Computed values

MACE-MPA-0 (machine-learned potential) gives the (001) surface of ε-FeSi-type NiSi (6.7 Å thin film) a γ_surf of 1.25 J/m2.
DFT (PBE) predicts that substitutional chlorine on the oxygen site (site 3 of 3) in O₅Ta₂ in Cmmm, #65 (1-in-20 replacement) has a unit-cell parameter a of 3.894 Å, a b lattice parameter of 13.54 Å, a lattice parameter c of 3.865 Å, a doped-site bond distance d_avg, averaged over the 2 nearest neighbours of 2.476 Å and a relative change in volume per atom of 2.985 %.